DFT results

splitting of surface-bound HCOOH into surface-bound CHOH and O on the ruthenium (0001) surface already carrying 1.3 cyclopentadienyl ligands per square nanometer, 1.59 nm² of surface per periodic cell by r²SCAN+rVV10//rev-vdW-DF2 (remark: the same calculation in rev-vdW-DF2 missed its lab check on clean surfaces' barriers; the clean surface's cell may differ in width) → coverage-induced shift of the transition-state energy from its clean-surface value, both relative to the gas phase 0.28 eV